Compound	Space group	Functional	Result
orthorhombic Ca-Cu-Sn compound Ca3Cu6Sn5	Immm, no. 71	DFT-r2SCAN	3d-projected local density of states at the Fermi level per eV per calcium atom 0.36; 3d-projected local density of states at the Fermi level per eV per copper atom 0.12; 5s-projected local density of states at the Fermi level per eV per tin atom 0.046; 5p-projected local density of states at the Fermi level per eV per tin atom 0.49
ErZnAl	P63/mmc	DFT-r2SCAN	5d-projected local density of states at the Fermi level per eV per erbium atom 1.20; 3d-projected local density of states at the Fermi level per eV per zinc atom 0.027; 3p-projected local density of states at the Fermi level per eV per aluminum atom 0.42
tetragonal Cu4Sr2Sb3As	P-4m2, no. 115	DFT-r2SCAN	4d-projected local density of states at the Fermi level per eV per strontium atom 0.18; 3d-projected local density of states at the Fermi level per eV per copper atom 0.15; 5s-projected local density of states at the Fermi level per eV per antimony atom 0.023; 5p-projected local density of states at the Fermi level per eV per antimony atom 0.47; 4s-projected local density of states at the Fermi level per eV per arsenic atom 0.046; 4p-projected local density of states at the Fermi level per eV per arsenic atom 0.43
Ti3Au4In	P4/mmm	DFT-r2SCAN	3d-projected local density of states at the Fermi level per eV per titanium atom 1.19; 5d-projected local density of states at the Fermi level per eV per gold atom 0.12; 5s-projected local density of states at the Fermi level per eV per indium atom 0.036; 5p-projected local density of states at the Fermi level per eV per indium atom 0.31
orthorhombic Sn2SbSe3	Immm, no. 71	r²SCAN+rVV10	5s-projected local density of states at the Fermi level per eV per tin atom 0.021; 5p-projected local density of states at the Fermi level per eV per tin atom 0.30; 5s-projected local density of states at the Fermi level per eV per antimony atom 0.015; 5p-projected local density of states at the Fermi level per eV per antimony atom 0.76; 4p-projected local density of states at the Fermi level per eV per selenium atom 0.094
CoFeSe4	P21/c	DFT-r2SCAN	3d-projected local density of states at the Fermi level per eV per cobalt atom 0.51; 3d-projected local density of states at the Fermi level per eV per iron atom 0.42; 4p-projected local density of states at the Fermi level per eV per selenium atom 0.17
tetragonal La-Co-Ga compound La4Co3Ga16	P4/mmm, no. 123	DFT-r2SCAN	5d-projected local density of states at the Fermi level per eV per lanthanum atom 0.17; 4f-projected local density of states at the Fermi level per eV per lanthanum atom 0.056; 3d-projected local density of states at the Fermi level per eV per cobalt atom 0.37; 4s-projected local density of states at the Fermi level per eV per gallium atom 0.025; 4p-projected local density of states at the Fermi level per eV per gallium atom 0.12
orthorhombic Cu-Ag compound CuAg8	Immm, no. 71	DFT-r2SCAN	3d-projected local density of states at the Fermi level per eV per copper atom 0.081; 4d-projected local density of states at the Fermi level per eV per silver atom 0.038
monoclinic Ba-Pt-Au compound Ba4PtAu	C2/c, no. 15	r²SCAN+rVV10	5d-projected local density of states at the Fermi level per eV per barium atom 0.74; 5d-projected local density of states at the Fermi level per eV per platinum atom 0.052; 5d-projected local density of states at the Fermi level per eV per gold atom 0.019
MgCoZn11	C2/m	DFT-r2SCAN	3d-projected local density of states at the Fermi level per eV per cobalt atom 1.20; 3d-projected local density of states at the Fermi level per eV per zinc atom 0.008
hexagonal V4GeC2P	P-6m2, no. 187	DFT-r2SCAN	3d-projected local density of states at the Fermi level per eV per vanadium atom 1.15; 4s-projected local density of states at the Fermi level per eV per germanium atom 0.047; 4p-projected local density of states at the Fermi level per eV per germanium atom 0.27; 2p-projected local density of states at the Fermi level per eV per carbon atom 0.085; 3p-projected local density of states at the Fermi level per eV per phosphorus atom 0.12
trigonal Nb2TaSe2S4	P3m1, no. 156	r²SCAN+rVV10	5d-projected local density of states at the Fermi level per eV per tantalum atom 0.75; 4d-projected local density of states at the Fermi level per eV per niobium atom 1.14; 4p-projected local density of states at the Fermi level per eV per selenium atom 0.13; 3p-projected local density of states at the Fermi level per eV per sulfur atom 0.13